DFT results

- AuB (P4/nmm): r2SCAN resistivity times mean free path, ρλ (in the basal plane) 14.55 10⁻¹⁶ Ω m², resistivity times mean free path, ρλ (along c) 7.968 10⁻¹⁶ Ω m²
- cadmium selenide (Fm-3m), (001) biaxial strain, ε = -1%: PBEsol resistivity times mean free path, ρλ (in the basal plane) 38.52 10⁻¹⁶ Ω m², energy relative to the unstrained cell 1.808 meV/atom, mean in-plane stress, positive in tension -1.398 GPa
- MgCuZn2 (Cmmm): PBEsol (remark: doubtful: it relaxed to a cell whose proportions differ from the given one's by over 8%) resistivity times mean free path, ρλ (in the basal plane) 7.180 10⁻¹⁶ Ω m², resistivity times mean free path, ρλ (along c) 8.115 10⁻¹⁶ Ω m²
- IrRh2 (P-3m1): PBEsol resistivity times mean free path, ρλ (in the basal plane) 3.574 10⁻¹⁶ Ω m², resistivity times mean free path, ρλ (along c) 4.345 10⁻¹⁶ Ω m²
- Ru2SbTa (P4/mmm), cell parameters taken from HfRu2Sb: r2SCAN resistivity times mean free path, ρλ (in the basal plane) 15.73 10⁻¹⁶ Ω m², resistivity times mean free path, ρλ (along c) 4.909 10⁻¹⁶ Ω m²
- fcc gold, +0.75% uniaxial deformation along [111]: LDA resistivity times mean free path, ρλ (in the basal plane) 8.480 10⁻¹⁶ Ω m², resistivity times mean free path, ρλ (along c) 8.570 10⁻¹⁶ Ω m²
- AuPt (P4/nmm): SG4 resistivity times mean free path, ρλ (in the basal plane) 6.894 10⁻¹⁶ Ω m², resistivity times mean free path, ρλ (along c) 10.78 10⁻¹⁶ Ω m²
- alpha-diplatinum silicide: r2SCAN resistivity times mean free path, ρλ (in the basal plane) 17.06 10⁻¹⁶ Ω m², resistivity times mean free path, ρλ (along c) 6.241 10⁻¹⁶ Ω m²
- AuBa2CaSr (P4/mmm): PBEsol resistivity times mean free path, ρλ (in the basal plane) 34.72 10⁻¹⁶ Ω m², resistivity times mean free path, ρλ (along c) 32.08 10⁻¹⁶ Ω m², Poisson's ratio (Hill average) 0.286, longitudinal speed of sound in a polycrystal 2.763 km/s, transverse speed of sound in a polycrystal 1.513 km/s, elastic Debye temperature 139.2 K
- Pt2AsTe (P-6m2): PBEsol resistivity times mean free path, ρλ (in the basal plane) 10.31 10⁻¹⁶ Ω m², resistivity times mean free path, ρλ (along c) 7.883 10⁻¹⁶ Ω m²
- SrNiGa3 (I4mm): PBEsol resistivity times mean free path, ρλ (in the basal plane) 10.30 10⁻¹⁶ Ω m², resistivity times mean free path, ρλ (along c) 13.53 10⁻¹⁶ Ω m², Poisson's ratio (Hill average) 0.288, longitudinal speed of sound in a polycrystal 4.380 km/s, transverse speed of sound in a polycrystal 2.390 km/s, elastic Debye temperature 298.8 K
- AuTi (P4/mmm): N12 resistivity times mean free path, ρλ (in the basal plane) 4.993 10⁻¹⁶ Ω m², resistivity times mean free path, ρλ (along c) 7.630 10⁻¹⁶ Ω m²